## LiNiF₄ [Cmm2, No. 35]
r2SCAN+U results
ρ_calc: 3.82 g cm⁻³